Calculations on aqueous [NiBr(H2O)5]⁺ (octahedral, triplet) with B3LYP-D4/C-PCM with no outer waters yield a bond length from Ni to Br of 2.527 Å, a shortest bond length from Ni to water of 2.097 Å and a longest bond length from Ni to water of 2.111 Å.